We ran r²SCAN on Y2AlS in No. 63 and found that its states at the Fermi level is 0.51 per eV per atom.

We ran r2SCAN+rVV10 on Cs2AgCl3 in No. 62 and found that its field gradient Vzz (Ag) is 2.59 ×10²¹ V/m² and its field gradient's asymmetry (Ag) is 0.40.

We ran r²SCAN on MoNiPt2 in No. 47 and found that its formation energy is -0.24 eV per atom.

We ran r²SCAN on LaYGa in No. 62 and found that its field gradient Vzz (La) is 9.01 ×10²¹ V/m², its field gradient's asymmetry (La) is 0.63, its quadrupole coupling size (La) is 44.9 MHz, its highest NQR line (La) is 9.21 MHz, its field gradient Vzz (Y) is 2.47 ×10²¹ V/m² and its field gradient's asymmetry (Y) is 0.66.

When Pd8Cu2S in No. 71 is calculated with r²SCAN, the mean interband ε2 from 800 to 2500 nm is 55.

When Ta2WGa2 in No. 127 is calculated with r²SCAN, the mean interband ε2 from 800 to 2500 nm is 46.

We ran r2SCAN+rVV10 on Ba2SrYSe4 in P2/m and found that its nearest neighbours (Y–Se) is 2.94 Å, its nearest neighbours (Sr–Se) is 3.07 Å and its nearest neighbours (Ba–Se) is 3.20 Å.

We ran r²SCAN on Sr3CaPtO6 in No. 167 and found that its hole mass (in the ab plane) is 2.8 m_e and its hole mass (along c) is 1.4 m_e.